## polar orthorhombic Hf₀.₅Zr₀.₅O₂ (space group Pca2_1) with 3.12% of the cations replaced by Y and 3.12% by Ta, unstressed, one Hf₁₅Zr₁₅YTaO₆₄ special quasi-random structure, single-domain, long axis labelled 1, positive 3 along the polarization relative to the fluorite parent phase
DFT-LDA results
remark: not checked against measurements
stiffness coefficient C44: 91 GPa
stiffness coefficient C55: 96 GPa
stiffness coefficient C66: 136 GPa

## Ag–Au pair (neutral atoms, isolated), lowest electronic state found, unrestricted calculation
scalar-relativistic r²SCAN results
twice the total spin projection (2S_z) at 0.9 Å: 0.00
twice the total spin projection (2S_z) at 1.1 Å: 4
twice the total spin projection (2S_z) at 1.3 Å: 0.00
twice the total spin projection (2S_z) at 1.4 Å: 0.00
twice the total spin projection (2S_z) at 1.5 Å: 0.00
twice the total spin projection (2S_z) at 1.6 Å: 0.00

## γ-InSe (R3m, no. 160), interstitial Ru
G0W0@r²SCAN + r²SCAN+rVV10 relaxation energies results
remark: a lower state may be missing; less sure for a partly filled d or f shell; not converged with the cell's size; not checked against measurements
(1+/0) CTL above the VBM: 0.32 eV

## H-covered Si(111) with one adatom bound to each topmost Si, etch step (*Si)3Si• + Br2(g) → (*Si)3SiBr + Br(g) (the dangling bond taking Br from Br2), lateral cell size: 1.15 nm²
HSE06-D3(BJ)//r²SCAN+rVV10 results
remark: not checked against measurements; its electronic state is in doubt
desorption energy of the gas-phase product: 0.44 eV

## dissociation of adsorbed Ni(PF₃)₃ into adsorbed Ni(PF₃)₂ and PF₃ on the Si-terminated NiSi₂(111) surface
harmonic transition-state theory on rev-vdW-DF2 results
remark: this method missed its lab check on barriers; the saddle has no imaginary mode on a rigid slab
log10 of the forward rate coefficient in s⁻¹ at 200 °C: 11.3
log10 of the forward rate coefficient in s⁻¹ at 300 °C: 11.5
log10 of the forward rate coefficient in s⁻¹ at 400 °C: 11.7
log10 of the reverse rate constant in s⁻¹ at 300 °C, per site at unit coverages: 10.4

## gas-phase reaction AsMe2(OH) → AsMe2 + OH
a collision-limit estimate on ωB97M(2)//PBE0-D3(BJ) results
remark: not checked against measurements
log10 of an upper bound on the high-pressure rate constant in s⁻¹ at 200 °C: -21.8
log10 of an upper bound on the high-pressure rate constant in s⁻¹ at 300 °C: -14.9
log10 of an upper bound on the high-pressure rate constant in s⁻¹ at 400 °C: -10.1

## gaseous Co(O)H2⁺, triplet, rearranged, cation of: dihydridooxocobalt
ωB97X-D3(BJ) results
Hirshfeld charge on Co: 0.70 e
Hirshfeld charge on O: -0.17 e
Hirshfeld charge q(H) per atom: 0.24 e
Hirshfeld spin density on Co: 1.99
Hirshfeld spin density on O: 0.01
Hirshfeld spin on each H: 0.00

## clean (001) surface of C54-type TiSi₂, reaction BuPO3H2 → C4H10O3P* + H* (by C-H scission; BuPO3H2 = butylphosphonic acid), 1.57 nm² surface unit cell, gas-phase pressure of 10 Pa
transition-state theory on optB88-vdW//r²SCAN+rVV10 results
remark: r2SCAN+rVV10 missed its lab check on sticking probabilities; other bonds change too; the slab has a lower form; with estimated vibrations
log10 of the first-order rate constant for reaction of the adsorbed species, in s⁻¹, at 250 °C: 1.6

## B–Al pair (neutral atoms, isolated), lowest state identified, atoms colliding head-on, vs. initial relative kinetic energy
scalar-relativistic PBE0 results
remark: not checked against measurements
apsis of the collision at 1 eV: 1.517 Å
apsis of the collision at 3 eV: 1.423 Å
apsis of the collision at 10 eV: 1.224 Å
apsis of the collision at 30 eV: 0.938 Å
apsis of the collision at 100 eV: 0.640 Å
apsis of the collision at 300 eV: 0.4396 Å

## amorphous In₂O₃, O atom (bonded to 3 In; 2.75 Å from the defect) at an O vacancy holding one H (charge -1; as H on metal; the missing O was bonded to 3 In; nearest metals In at 1.4 Å, In at 1.9 Å, In at 2.3 Å, In at 3.1 Å and In at 3.8 Å)
r2SCAN meta-GGA results
remark: not checked against measurements; a learned potential made the glass; metals trap two of the electrons, and in HSE06 such forms are almost never as stable as charge +1; without the cell's charged background, about 0.2 eV higher per unit of positive charge; with the core hole its sign may differ
O 1s XPS binding energy shift (initial-state approximation) referenced to the mean of all O sites in the defect-free film: -0.09 eV
O 1s binding energy shift without final-state effects, relative to the same atom in the absence of the defect: 0.00 eV

## alpha-Al2O3 (R-3c), C on Al's site next to Cl on O's site, charge +2, C1 symmetry, local vibrational mode: the 3rd highest of 3, mostly of atoms other than the defect's C
r2SCAN meta-GGA results
remark: its lab check passed, but had no case like this
harmonic vibrational wavenumber: 1074 cm^-1

## a free-standing (100) film of 6 cation layers cut from polar orthorhombic (Pca21) Hf0.5Zr0.5O2, polar axis c, Hf and Zr in alternate planes, with 1 × (O replaced by 2 Cl) on each face per 26 Å² cell
r²SCAN+rVV10 results
remark: the same calculation in HSE06 missed its lab check; the k-mesh can miss a band edge
bulk-referenced ionization potential of the positively polarized surface: 9.01 eV
IE from the bulk valence band edge (P⁻ face): 9.32 eV